Calculated properties

S on O's site next to a vacancy of O in monoclinic HfO2 (P21/c) (charge +1, spin 1/2, on the O site with 3 Hf at a mean 2.08 Å and the O site with 3 Hf at a mean 2.08 Å, about C1 symmetry, nucleus: Hf with 6 O at 2.03 to 2.24 Å and 1 S at 3.24 Å, 3.43 Å from the atom with the most spin) was studied in r2SCAN on HSE06 geometries, where its spin-up minus spin-down electron count in the atom's Voronoi cell equals 0.215 electrons.
Os_Si in 4H-SiC (4H polytype, charge +1, spin 1/2, on the quasi-cubic site of Si, about Cs symmetry, nucleus: Si with 4 C at 1.87 to 1.91 Å, 3.11 Å from the atom with the most spin, mean of 4 alike) was studied in r2SCAN on HSE06 geometries, where its spin-up minus spin-down electron count in the atom's Voronoi cell equals 0.019 electrons.
Vanadium in an interstitial position in zinc-blende SiGe (an ordered alloy, charge 0, spin 1/2, about C3v symmetry, nucleus: Si with 4 Ge at 2.40 Å, 8.21 Å from the atom with the most spin, mean of 6 alike) was studied in r2SCAN on HSE06 geometries (remark: the ground state is unsure), where its spin-up minus spin-down electron count in the atom's Voronoi cell equals -0.003 electrons.
The Bi_Si-Te_Si complex in diamond cubic Si (Fd-3m, cubic) (charge 0, spin 1/2, about C3v symmetry, nucleus: Si with 4 Si at 2.36 Å, 4.48 Å from the atom with the most spin, mean of 3 alike, the higher in isotropic coupling's size of 2 such) was studied in DD-PBE0 on HSE06 geometries (remark: probably depends on the cell's size), where its spin-up minus spin-down electron count in the atom's Voronoi cell equals 0.003 electrons.
Within r2SCAN on HSE06 geometries, vanadium replacing Zr in baddeleyite (ZrO2) (charge -1, spin 1, about C1 symmetry, nucleus: Zr with 7 O at 2.08 to 2.27 Å, 3.42 Å from the atom with the most spin) is found to have a spin-up minus spin-down electron count in the atom's Voronoi cell of 0.003 electrons.
Within DD-PBE0 on HSE06 geometries, In on Ge's site next to N on Ge's site in diamond-cubic Ge (Fd-3m) (at the measured lattice, charge -1, spin 1/2, about C3v symmetry, nucleus: Ge with 4 Ge at 2.44 to 2.50 Å, 2.5 Å from the atom with the most spin, mean of 6 alike) (remark: the cell is far too small for this state; sensitive to the k-mesh) is found to have a spin-up minus spin-down electron count in the atom's Voronoi cell of 0.019 electrons.
Within PBEsol on HSE06 geometries, Ga on Sn's site next to Ta on Sn's site in rutile SnO2 (P42/mnm) (charge +1, spin 1/2, about Cs symmetry, nucleus: Sn with 6 O at 2.05 to 2.09 Å, 4.86 Å from the atom with the most spin, mean of 2 alike) is found to have a spin-up minus spin-down electron count in the atom's Voronoi cell of -0.001 electrons.
Within r2SCAN on HSE06 geometries, Hf_C in C (Fd-3m, cubic) (charge -1, spin 1/2, about D2d symmetry, nucleus: C with 4 C at 1.49 to 1.57 Å, 2.6 Å from the atom with the most spin, mean of 8 alike) is found to have a spin-up minus spin-down electron count in the atom's Voronoi cell of 0.016 electrons.
Within PBEsol on HSE06 geometries, the Hf_Al-Mg_Al complex in alpha-Al2O3 (R-3c, rhombohedral) (charge +1, spin 1/2, about C1 symmetry, nucleus: Al with 6 O at 1.85 to 1.95 Å, 3.28 Å from the atom with the most spin) is found to have a spin-up minus spin-down electron count in the atom's Voronoi cell of 0.000 electrons.
The Al_La-Y_La complex in A-La2O3 (charge -1, spin 1/2, about Cs symmetry, nucleus: La with 7 O at 2.37 to 2.82 Å, 5.21 Å from the atom with the most spin) was studied in DD-PBE0 on HSE06 geometries, where its spin-up minus spin-down electron count in the atom's Voronoi cell equals 0.061 electrons.
Within PBEsol on HSE06 geometries, the Y_Hf-Y_Zr complex in HfZrO4 (Pc, monoclinic) (polar orthorhombic phase, Hf and Zr in alternate (001) planes, charge -1, spin 1/2, about C1 symmetry, nucleus: Y with 8 O at 2.15 to 2.98 Å, part of the defect, 2.38 Å from the atom with the most spin) (remark: this charge is never the stable one) is found to have a spin-up minus spin-down electron count in the atom's Voronoi cell of -0.001 electrons.
The Hf_Si-Si_N complex in beta-Si3N4 (P6_3/m, hexagonal) (charge 0, spin 1/2, on the N site with 3 Si at a mean 1.74 Å, about C1 symmetry, nucleus: Si with 3 N at 1.74 to 1.76 Å and 1 Si at 2.35 Å, 2.35 Å from the atom with the most spin) was studied in PBEsol on HSE06 geometries, where its spin-up minus spin-down electron count in the atom's Voronoi cell equals 0.018 electrons.
Within PBEsol on HSE06 geometries, Si on Y's site next to a vacancy of O in cubic Y2O3 (Ia-3) (charge +2, spin 1/2, on the Y site with 6 O at a mean 2.28 Å, about C1 symmetry, nucleus: Y with 5 O at 2.20 to 2.51 Å, 4.01 Å from the atom with the most spin) is found to have a spin-up minus spin-down electron count in the atom's Voronoi cell of 0.179 electrons.
Within PBEsol on HSE06 geometries, vanadium (V, which isn't a vacancy) on B's site in BN (F-43m) (charge 0, spin 1, about Td symmetry, nucleus: V with 4 N at 1.83 Å, part of the defect and with the most spin) is found to have a spin-up minus spin-down electron count in the atom's Voronoi cell of 1.722 electrons.
Within r2SCAN on HSE06 geometries, the C_N-C_N complex in sinoite (Si2N2O) (charge 0, spin 1, about C1 symmetry, nucleus: Si with 1 O at 1.63 Å, 2 N at 1.72 to 1.73 Å and 1 C at 1.81 Å, 1.81 Å from the atom with the most spin) is found to have a spin-up minus spin-down electron count in the atom's Voronoi cell of 0.013 electrons.